DFT results

Crystal; Case; Method; Remark; C_Q(¹⁷O) [MHz]; Quadrupole asymmetry parameter η
Ga₂O₃ (amorphous); "O atom (bonded to 3 Ga; 3.52 Å from the defect) at interstitial H (charge +1; as a hydroxyl; nearest metals Ga at 2.4 Å, Ga at 2.5 Å, Ga at 2.7 Å, Ga at 3.1 Å and Ga at 3.3 Å)"; r2SCAN; "such values missed their lab check; a learned potential made the glass; includes a lasting rearrangement of the glass"; 5.25; 0.71